First-principles data

Formula & Space group & Method & Remark & Energy of mixing from NaLiTiCrSe4 and KLiTiCrSe4 in the P2/m structure [meV/atom] \\
\hline
KNaLi2Ti2Cr2Se8 & C2/m & WC & doubtful: it includes the strain energy of another functional's geometry & 4.386 \\